Simulation summary

adsorbate-free buckled-dimer Si(100)-p(2×2) surface, one impact of a neutral 25 eV Cl atom, incident along the normal, aimed at a point 0.1 Å from the highest Si atom, on a line that passes 0.10 Å from Si at the top and 1.82 Å from Si 1.4 Å below the top, slab at 0 K by r2SCAN (remark: not checked against measurements; the slab is thin for this impact; not converged with the k-mesh; one trajectory, not a mean) → permanent energy change from the Cl impact (relaxed slab with the Cl and any ejected species at rest, vs. untouched slab and free projectile) 4.72 eV